Simulation summary

[r²SCAN+U] Ni7O8 (C2/m): volume = 9.5 Å³/atom